Simulation summary

crystal	symmetry	case	method	remark	surface energy σ [J/m^2]
LaPTe	Pnma	(010) surface, 10.1 Å film	LDA	doubtful: it includes the strain energy of another functional's geometry	0.9